SrAcIn (P63/mmc), (11-24) surface
functional: DFT-r2SCAN
electron work function: 2.83 eV

NiAuSn2 (P-3m1), (10-11) surface, no spin
functional: DFT (LDA)
electron work function: 4.63 eV